Calculated properties

crystal & symmetry & theory & result \\
\hline
monoclinic AgPdF$_{6}$ & Cc & r²SCAN & formation enthalpy -1.4 eV/atom \\
Cu5SeS2 & I4/mmm & r2SCAN+rVV10 & optical reflectivity R at 450 nm 38 %; optical reflectivity R at 550 nm 33 %; optical reflectivity R at 633 nm 33 %; optical reflectivity R at 650 nm 33 % \\
tetragonal RaLa$_{2}$Mn$_{2}$O$_{7}$ & I4/mmm & r²SCAN & magnetic Curie temperature 404 K; T$_{ord}$ (mean field) 744 K; Curie–Weiss temperature 744 K; energy span of the magnon dispersion 190 meV \\
rhombohedral SrCo$_{12}$B$_{6}$ & R-3m & r²SCAN & net magnetic moment μ 0.5 μ_B/atom \\